[DFT (LDA)] MgAl2 [P-3m1, trigonal], (0001)-oriented surface, film 14.3 angstroms in thickness: work function = 4.05 eV
[DFT-PBE] Pt2S2TeSe, atomically thin sheet (remark: doubtful): ionization potential = 6.21 eV
[WC] zinc-blende BP [F-43m, cubic], (110)-oriented surface, film 9.6 angstroms in thickness (remark: doubtful: it includes the strain energy of another functional's geometry): surface energy = 2.19 J/m2
[DFT-PBEsol] vacancy-ordered double perovskite Cs2TeCl6, (111)-oriented surface, film 12.1 angstroms in thickness: calculated smallest direct gap = 2.790 eV
[DFT-PBE] GeNiSi [F-43m, cubic], (110)-oriented surface, film 7.9 angstroms in thickness: density of states within about 0.2 eV of the Fermi level = 0.297 states/eV per atom
[DFT-PBE] Si3N4, (0001) thin film, ≈7-Å-thick layer: calculated band gap = 1.96 eV
[DFT-HSE06] Mg2ZnO3 [P-3m1, trigonal], (11-20)-oriented surface, film 6.0 angstroms in thickness: calculated band gap = 2.84 eV
[PBE+D3(BJ)] 6H-CdI2 [P-3m1, trigonal], atomically thin sheet, 1-layer: electron affinity = 3.83 eV
[DFT-PBEsol] Ba2SrP2O8 [R-3m, rhombohedral]: lattice constant a = 5.509 Å, lattice constant c = 20.59 Å
[LAK] TaSn3Se8 [P2/m, monoclinic], neutral native Sn interstitial, calculated in a cell of 24 atoms: density of states within about 0.4 eV of the Fermi level = 0.266 states/eV per atom
[optB88-vdW] WMo2S6 [Cm, monoclinic], atomically thin sheet, 4-layer (remark: doubtful): electron affinity = 4.42 eV
[MACE-MPA-0 (machine-learned potential)] L12 Mg3In, neutral vacant In site, 32-atom supercell, In-rich conditions: formation energy = 1.12 eV
[DFT (LDA)] Pt [Fm-3m, cubic], substitutional Cu, site fraction 1/27: density of states within about 0.4 eV of the Fermi level = 1.432 states/eV per atom
[DFT-r2SCAN] LaY5Al2O12 [Cm] (remark: doubtful): hole mass (harmonic mean over directions) = 1.978 m_e
[PET-OMAD-S+D3(BJ) (machine-learned potential)] InAlPAs [P3m1, trigonal], Zn atom occupying an Al lattice site (site 1 of 3), site fraction 1/9: substitution energy = 1.03 eV
[TPSS] V2AlC MAX phase [P63/mmc]: density of states within about 0.4 eV of the Fermi level = 0.540 states/eV per atom